Calculated properties

crystal & symmetry & functional & elastic stiffness coefficient c$_{33}$ [GPa] & elastic stiffness coefficient c$_{44}$ [GPa] & VRH Poisson's ratio \\
\hline
PbSnBr$_4$ & R$\bar{3}$m, No. 166 & DFT (LDA) & 24.79 & 9.49 & 0.314 \\